DFT results

We ran PBEsol on Ca1 Zn4 (I4/mmm, tetragonal) and found that its bulk modulus B is 63 GPa. When Ag2 S2 Sr1 (I41/amd, tetragonal) (uniaxial strain ∥ [110]: +1%) is calculated with PET-OMat-S (machine-learned potential), the lowest optical phonon frequency at Γ (imaginary shown as negative) is 24.24 cm-1. When Al1 Cu1 Nb1 Pt1 (F-43m, cubic) is calculated with PBEsol, the formation enthalpy is -0.4 eV/atom. We ran PBEsol on Cu1 Fe1 O1 (P4/nmm, tetragonal) (remark: not the ground state) and found that its volume is 10 Å3/atom. We ran r2SCAN on Cl1 F5 Sn2 (I4mm, tetragonal) and found that its lowest optical phonon frequency at Γ (imaginary shown as negative) is -43.26 cm-1, its average high-frequency dielectric constant is 2.622, its polarization-averaged long-wavelength refractive index is 1.619 and its birefringence Δn (n_e − n_o) is 0.139. We ran HSE06 on wurtzite boron monoarsenide (P63mc, hexagonal) (uniaxial strain ∥ [0001]: -1.5%) and found that its computed minimum direct energy gap is 2.854 eV. In the lab, unstrained BAs (F-43m) shows a smallest direct gap of 4.12 eV (298 K, ellipsometry). When Al1 C2 Mo1 Nb2 (P63mc, hexagonal) is calculated with N12, the computed energy band gap is 0.0 eV. When ordered Ba0.25Sr0.5Ca0.25Se (P2/m, monoclinic) (uniaxial strain ∥ [100]: -2%) is calculated with HSE06, the volume is 31 Å3/atom.